Simulation summary

1. triclinic Re1 S1 Se7 W3 (P1, no. 1), vanadium at the tungsten position (next to 2 S and 4 Se), on 1 of 6 sublattice sites: r²SCAN+D3(BJ) (remark: doubtful: the cell's symmetry or starting geometry may have kept it from a lower structure) energy of substitution -0.75 eV
2. hexagonal Al1 Ga1 Sc1 (P-6m2, no. 187), hafnium at the scandium position, on 1 of 12 sublattice sites: DFT-PBEsol (remark: doubtful) energy of substitution 0.49 eV
3. orthorhombic Al1 Co3 Nb1 Ni3 (Amm2, no. 38), gallium at the aluminum position, on 1 of 4 sublattice sites: r²SCAN+rVV10 energy of substitution 0.63 eV
4. tetragonal B1 Ni2 (I4/mcm, no. 140), chlorine at the boron position, on 1 of 8 sublattice sites: MS-B86bl (remark: doubtful: it includes the strain energy of another functional's geometry) energy of substitution 4.90 eV
5. monoclinic Na2 O3 Te1 (P2₁/c, no. 14), selenium at the oxygen position (site 3 of 3), on 1 of 24 sublattice sites: r²SCAN+rVV10 energy of substitution 3.14 eV
6. Sr2In3 (C2/m), Cd substituting for In (9-fold site), 1 in 18: DFT-r2SCAN energy of substitution 0.38 eV
7. Sr2AuZn5 (P21/m), Pd substituting for Au, 1 in 4: PET-MAD-S 1.6 (machine-learned potential) energy of substitution 0.25 eV
8. CsClF2 (R-3m), S substituting for Cl, 1 in 8: DFT-HSE06 (remark: doubtful: it relaxed to a cell whose proportions differ from the given one's by over 8%) energy of substitution 1.20 eV